Computed values

formula  symmetry  system  functional  calculated bandgap [eV]  measured
trigonal Sc2GeSb2Te7  P-3m1, trigonal  -  vdW-DF-C09  0.2  -
orthorhombic ordered In0.5Ga0.5As0.5P0.5  Pmm2, orthorhombic  -  r²SCAN+rVV10  0.5  -
VCl2  C2/m  +4.5% shear strain between [010] and [001]  HSE06  4.1  -
zinc-blende BeO  -  -  PBE0@PBE  9.4  BeO (P63mc): band gap = 10.6 eV